First-principles data

1. Li3Sb (Fm-3m): MS2 me* 0.36 m0
2. delta-HAlO₂ (Pmn2₁), ε_biax = -1.5% in the (001) plane: PBEsol me* 0.40 m0